Simulation summary

TaWN2 (#8) | GGA-PBEsol | density of states within about 0.2 eV of the Fermi level 0.536 states/eV per atom
CrNi3 (#166), -1.2% biaxial strain in the (0001) plane | GGA-PBEsol | density of states within about 0.2 eV of the Fermi level 1.508 states/eV per atom | mean Fermi velocity 2.452 10⁵ m/s | spin polarisation near the Fermi level -25.98 % | largest spin moment on one atom 0.376 μB
YNbPtZn (#6), -1% biaxial strain in the (001) plane | GGA-PBE | density of states within about 0.2 eV of the Fermi level 0.930 states/eV per atom | mean Fermi velocity 2.332 10⁵ m/s | energy relative to the unstrained cell 1.800 meV/atom | mean in-plane stress, positive in tension -1.335 GPa
1T-TaSe2 (P-3m1) | DFT-LDA | density of states within about 0.2 eV of the Fermi level 0.471 states/eV per atom | mean Fermi velocity 5.972 10⁵ m/s
ScB3N4 (Pmm2) | vdW-DF | density of states within about 0.2 eV of the Fermi level 0.164 states/eV per atom
D023 HfAl3 (#139) | GGA-PBE | density of states within about 0.2 eV of the Fermi level 0.287 states/eV per atom
WTaSi2 (#26) | r²SCAN | density of states within about 0.2 eV of the Fermi level 0.543 states/eV per atom
L11 CoPt, -4.5% uniaxial strain along [0001] | GGA-PBE | density of states within about 0.2 eV of the Fermi level 1.086 states/eV per atom | mean Fermi velocity 3.734 10⁵ m/s | spin polarisation near the Fermi level -65.96 % | largest spin moment on one atom 1.845 μB [expt.: unstrained CoPt (CuAuI type, P4/mmm): ordered moment 1.6 μB (for Co, atomically ordered)]
TaW6Mo (#10), +1% biaxial strain in the (001) plane | r²SCAN | density of states within about 0.2 eV of the Fermi level 0.386 states/eV per atom
Mo2Nb3N5 (#166) | DFT-LDA | density of states within about 0.2 eV of the Fermi level 0.617 states/eV per atom
marcasite CrSb2 | GGA-PBEsol (remark: not the ground state) | density of states within about 0.2 eV of the Fermi level 0.551 states/eV per atom | spin polarisation near the Fermi level -93.36 % | largest spin moment on one atom 2.007 μB [expt.: ordered moment 1.94 μB (marcasite/loellingite type, for Cr, 4 K, neutron diffraction)]
Ge3C (P3m1) | WC | density of states within about 0.2 eV of the Fermi level 0.147 states/eV per atom
RuCoSi4 (#123), at 16 GPa | GGA-PBEsol | density of states within about 0.2 eV of the Fermi level 0.363 states/eV per atom
RuCoPtNi (#99) | GGA-PBE | density of states within about 0.2 eV of the Fermi level 1.425 states/eV per atom | mean Fermi velocity 2.565 10⁵ m/s | largest spin moment on one atom 0.000 μB
Ta2WMoC4 (Amm2), -1.5% biaxial strain in the (010) plane | GGA-PBEsol | density of states within about 0.2 eV of the Fermi level 0.610 states/eV per atom | energy relative to the unstrained cell 11.84 meV/atom | mean in-plane stress, positive in tension -11.99 GPa
WTiTe4, sheet | r²SCAN | density of states within about 0.2 eV of the Fermi level 0.722 states/eV per atom
LiMgAuSn (#216) | PW91 | density of states within about 0.2 eV of the Fermi level 0.185 states/eV per atom | mean Fermi velocity 8.626 10⁵ m/s
WNbS3Se (P3m1) | PBE+D3(BJ) | density of states within about 0.2 eV of the Fermi level 0.450 states/eV per atom
B2 IrAl (Pm-3m) | r²SCAN (remark: doubtful) | density of states within about 0.2 eV of the Fermi level 0.232 states/eV per atom | mean Fermi velocity 5.044 10⁵ m/s
FePtNi2 (#12) | optB86b-vdW | density of states within about 0.2 eV of the Fermi level 1.308 states/eV per atom | mean Fermi velocity 2.356 10⁵ m/s | spin polarisation near the Fermi level -71.75 % | largest spin moment on one atom 2.771 μB
MnFeP2S6 (#5), +2.25% uniaxial strain along [010], other dimensions held | rev-vdW-DF2 | density of states within about 0.2 eV of the Fermi level 0.699 states/eV per atom | spin polarisation near the Fermi level -9.87 % | largest spin moment on one atom 3.971 μB | energy relative to the unstrained cell 2.482 meV/atom | uniaxial stress, positive in tension 1.993 GPa
Ge2BiSbS5 (#160) | rev-vdW-DF2 | density of states within about 0.2 eV of the Fermi level 0.139 states/eV per atom
Ba2RuTiO6 (P4/mmm) | GGA-PBEsol | density of states within about 0.2 eV of the Fermi level 0.385 states/eV per atom | shear modulus (Hill average) 102.5 GPa | Young's modulus (Hill average) 259.9 GPa | elastic constant C11 303.1 GPa | elastic constant C12 150.5 GPa | elastic constant C13 109.4 GPa
HfTi2IrSi4 (#6), +3% biaxial strain in the (001) plane, other dimensions held | LAK | density of states within about 0.2 eV of the Fermi level 0.466 states/eV per atom
TaSiCSn (#25) | r²SCAN | density of states within about 0.2 eV of the Fermi level 0.529 states/eV per atom | mean Fermi velocity 3.788 10⁵ m/s
NaCl-type SnSb | GGA-PBEsol | density of states within about 0.2 eV of the Fermi level 0.454 states/eV per atom | mean Fermi velocity 13.33 10⁵ m/s
Sc2AgCu (#99) | revTPSS | density of states within about 0.2 eV of the Fermi level 1.310 states/eV per atom | mean Fermi velocity 1.706 10⁵ m/s
SrCo2As2 (#139) | GGA-PBEsol | density of states within about 0.2 eV of the Fermi level 0.734 states/eV per atom | spin polarisation near the Fermi level 30.61 % | largest spin moment on one atom 0.391 μB
CPb9 (I-4) | DFT-LDA | density of states within about 0.2 eV of the Fermi level 0.581 states/eV per atom
Ba2CuTe3 (P-6) | DFT-LDA | density of states within about 0.2 eV of the Fermi level 0.950 states/eV per atom
Pt2AgZn (#47), -2% biaxial strain in the (100) plane | WC | density of states within about 0.2 eV of the Fermi level 0.330 states/eV per atom | mean Fermi velocity 8.151 10⁵ m/s
TiMoN2 (#187), -2% biaxial strain in the (10-10) plane | r²SCAN | density of states within about 0.2 eV of the Fermi level 0.321 states/eV per atom | mean Fermi velocity 2.309 10⁵ m/s